DFT results

SnNiSc (space group P-62m, #189) by r2SCAN => calculated E_gap 0.00 eV